First-principles data

open-framework silicon (Si24) (space group Cmcm), Zn substitutional (ZnSi) (site 1 of 3), substitution level 1/60; r²SCAN+rVV10 (remark: doubtful: the moment doesn't fit the electron count, so bands are partly filled on this k-mesh); computed maximum gap around the Fermi energy 0.370 eV; computed electronic gap between occupied and empty levels 0.000 eV [experiment: undoped Si (orthorhombic o-Si24 (CAS zeolite type), Cmcm): band gap = 1.3 eV (quasidirect, approximate)]
tetragonal Cd2GaLiSe4 (space group I-4); HSE; computed maximum gap around the Fermi energy 2.224 eV; computed electronic gap between occupied and empty levels 2.224 eV
Sr8AuP5 (space group I-4); DD-RSH-CAM; computed maximum gap around the Fermi energy 1.865 eV; computed electronic gap between occupied and empty levels 1.865 eV
platinum diselenide, substitutional Cl on the Se site (ClSe) in a sheet, Cl doping level: 7.14%; HSE; computed maximum gap around the Fermi energy 1.694 eV; computed electronic gap between occupied and empty levels 0.000 eV
monoclinic AuKPRb (space group P21/m), substitutional Zn on the Au site (ZnAu), substitution level 1/8; HSE; computed maximum gap around the Fermi energy 1.343 eV; computed electronic gap between occupied and empty levels 0.000 eV
monoclinic lead zirconate (space group P21/c); PBE0-1/3; computed maximum gap around the Fermi energy 5.266 eV; computed electronic gap between occupied and empty levels 5.266 eV
rhombohedral BiKLi6O6 (space group R-3m), substitutional Sb on the Bi site (SbBi), substitution level 1/4; r²SCAN; computed maximum gap around the Fermi energy 2.429 eV; computed electronic gap between occupied and empty levels 2.429 eV
rhombohedral AuNa2Rb3Sb2 (space group R-3m), substitutional Si on the Sb site (SiSb), substitution level 1/8; GGA-PBEsol; computed maximum gap around the Fermi energy 0.541 eV; computed electronic gap between occupied and empty levels 0.000 eV
portlandite (CaH2O2), neutral Ca self-interstitial (Ca_i), 45-atom supercell; RS-DDH; computed maximum gap around the Fermi energy 5.509 eV; computed electronic gap between occupied and empty levels 2.540 eV
monoclinic AlLa2O6Sc (space group P21/c), substitutional Ca on the Sc site (CaSc), substitution level 1/4; HISS; computed maximum gap around the Fermi energy 6.393 eV; computed electronic gap between occupied and empty levels 0.056 eV; maximum local spin moment 0.234 Bohr magnetons
orthorhombic CaZrO3 (space group Pnma); GAM; computed maximum gap around the Fermi energy 4.096 eV; computed electronic gap between occupied and empty levels 4.096 eV
Cs2MgFeC6N6 (space group Fm-3m); MS-B86bl; computed maximum gap around the Fermi energy 4.652 eV; computed electronic gap between occupied and empty levels 4.652 eV